Calculated properties

compound, space group, system, functional, remark, substitution energy E_sub [eV]
Hf₃ZrSe₅Te₃, "P1, No. 1", "substitutional niobium on the hafnium site (next to 4 Se and 2 Te), 1 in 6", DFT (r2SCAN), doubtful: it includes the strain energy of another functional's geometry, 2.0
niobium(IV) telluride, -, "substitutional indium on the niobium site in a sheet, 1 in 12", DFT (r2SCAN), -, 1.9
Co4Ga3Al, P4/mmm, "Cu substituting for Co (next to 4 Al and 4 Ga), 1 in 16", DFT-PBEsol, -, 0.9
YNb₂Pd₉, "P4/mmm, No. 123", "substitutional tantalum on the niobium site, 1 in 8", rMS-RPBEl, doubtful: it includes the strain energy of another functional's geometry, -0.2